SevenNet-l3i5 (machine-learned potential) predicts that the Cu2SiTe3(100) surface in Imm2 (6.3 Å thick layer) has an E_surf of 0.17 J m-2.
hybrid DFT (HSE06) predicts that the CsRbOsO4(100) surface in I-4 (13.2 Å thick layer) has an E_surf of 0.16 J m-2.